{"compound": "cleavage of SiHI2* into SiI2* and H* on CsCl-structured RuSi(110) with Ru/Si termination and 14.4 preadsorbed F per nm²", "system": "0.97 nm² cell", "method": "r²SCAN+rVV10//rev-vdW-DF2", "remark": "the same calculation in rev-vdW-DF2 missed its lab check on clean surfaces' barriers; the layer has a lower arrangement that the search missed; the surface itself rearranges; the layer rearranges into a lower form than its reference; the search may have missed a lower arrangement of the layer; may include a further rebuilding of the surface; the layer is metastable; only an estimate, as no saddle converged", "transition-state energy relative to that on the clean surface, both referenced to the gas phase [eV]": 1.67}
{"compound": "the reaction Ru(dmbd)(CO)3* → Ru(dmbd)(CO)2* + CO* on Al-terminated RuAl(100) precovered with 1.9 CH3CH(CH2)CH3 per nm²", "system": "1.61 nm² cell, dmbd: 2,3-dimethylbutadiene", "method": "RPBE//rev-vdW-DF2", "remark": "the saddle has no imaginary mode on a rigid slab", "transition-state energy relative to that on the clean surface, both referenced to the gas phase [eV]": 0.06}
{"compound": "the reaction SiHCl3* → SiCl3* + H* on Si-terminated PtSi(011) (axes b < a < c) precovered with 3.8 CH2CHCH2 per nm²", "system": "1.58 nm² cell", "method": "RPBE//rev-vdW-DF2", "remark": "the barrier may be too high, as the path starts above the reactants' lowest state; it binds differently on the clean surface", "transition-state energy relative to that on the clean surface, both referenced to the gas phase [eV]": 1.06}
{"compound": "Co(CO)3(NO)(ads) → Co(CO)3(ads) + NO(ads) on the Si-terminated (111) surface of CoSi2 at a N(CH3)2 precoverage of 2.7 nm⁻²", "system": "1.12 nm² cell", "method": "rev-vdW-DF2", "remark": "this method missed its lab check on clean surfaces' barriers; the clean surface's value is doubtful; DFT didn't follow the whole path", "transition-state energy relative to that on the clean surface, both referenced to the gas phase [eV]": -0.38}
{"compound": "reaction AlH3(N(CH3)3)* → AlH3* + N(CH3)3* on Al/Ni-terminated NiAl(110) precovered with 3.0 Me-amd per nm²", "system": "1.64 nm² cell, Me-amd: N,N'-dimethylacetamidinate", "method": "r²SCAN+rVV10//rev-vdW-DF2", "remark": "the same calculation in rev-vdW-DF2 missed its lab check on clean surfaces' barriers; getting through the layer probably has a higher barrier; it binds differently on the clean surface; the clean surface's cell may differ in width; the clean surface's value is doubtful", "transition-state energy relative to that on the clean surface, both referenced to the gas phase [eV]": 1.16}
{"compound": "reaction Rh(acac)(cod)* → Rh(cod)* + acac* on Rh(211) precovered with 4.5 Si per nm²", "system": "1.78 nm² cell, acac: acetylacetonate, cod: 1,5-cyclooctadiene", "method": "rev-vdW-DF2", "remark": "this method missed its lab check on clean surfaces' barriers; the clean surface was searched harder than the layer; only an estimate, as no saddle converged; it binds differently on the clean surface", "transition-state energy relative to that on the clean surface, both referenced to the gas phase [eV]": 0.42}
{"compound": "reaction Mo((CH3)3CN)2Cl2* + H* → Mo((CH3)3CN)2Cl* + HCl* on Mo(110) precovered with 11.4 H per nm²", "system": "1.75 nm² cell", "method": "RPBE//rev-vdW-DF2", "remark": "the clean surface was searched harder than the layer; only an estimate, as no saddle converged; the clean surface's cell may differ in width; the clean surface's value is doubtful", "transition-state energy relative to that on the clean surface, both referenced to the gas phase [eV]": 1.51}
{"compound": "the reaction AlH(CH3)2* → Al(CH3)2* + H* on Al/Rh-terminated RhAl(110) precovered with 7.9 CH3 per nm²", "system": "1.01 nm² cell", "method": "optB88-vdW//rev-vdW-DF2", "remark": "the same calculation in rev-vdW-DF2 missed its lab check on clean surfaces' barriers; the surface itself rearranges; the layer rearranges into a higher form than its reference, and a lower one may exist; it binds differently on the clean surface; the clean surface's value is doubtful", "transition-state energy relative to that on the clean surface, both referenced to the gas phase [eV]": 1.97}
{"compound": "the reaction Ni(CH2CHCH2)2* → Ni(CH2CHCH2)(CH2CCH2)* + H* on Ni-terminated δ-Ni2Si(100) (axes b < a < c) precovered with 2.9 CH2CHCH2 per nm²", "system": "1.05 nm² cell", "method": "rev-vdW-DF2", "remark": "this method missed its lab check on clean surfaces' barriers; the layer rearranges into a higher form than its reference, and a lower one may exist; it binds differently on the clean surface", "transition-state energy relative to that on the clean surface, both referenced to the gas phase [eV]": 2.46}
{"compound": "reaction Ni(CH2CHCH2)(Cp)* → Ni(cyclo[CCHCHCHCH])(CH2CHCH2)* + H* on Ni/Si-terminated NiSi(111) precovered with 4.3 I per nm²", "system": "1.16 nm² cell", "method": "rev-vdW-DF2", "remark": "this method missed its lab check on clean surfaces' barriers; the barrier may be too high, as the path starts above the reactants' lowest state; the layer rearranges into a higher form than its reference, and a lower one may exist; it binds differently on the clean surface", "transition-state energy relative to that on the clean surface, both referenced to the gas phase [eV]": 0.92}
{"compound": "reaction IrCp(CO)2* → Ir(CO)2* + (Cp)* on Ir(211) precovered with 7.7 CO per nm²", "system": "1.82 nm² cell", "method": "optB88-vdW//rev-vdW-DF2", "remark": "the same calculation in rev-vdW-DF2 missed its lab check on clean surfaces' barriers; the saddle has no imaginary mode on a rigid slab; the clean surface's value is doubtful", "transition-state energy relative to that on the clean surface, both referenced to the gas phase [eV]": 2.01}
{"compound": "SiH3Cl* → SiH2Cl* + H* on CoSi(100) (Co/Si-terminated) with 1.3 nm⁻² of preadsorbed N,N'-diisopropylacetamidinate", "system": "1.56 nm² cell, iPr-amd: N,N'-diisopropylacetamidinate", "method": "RPBE//rev-vdW-DF2", "remark": "the clean surface's value is doubtful; the clean surface's cell may differ in width", "transition-state energy relative to that on the clean surface, both referenced to the gas phase [eV]": 0.31}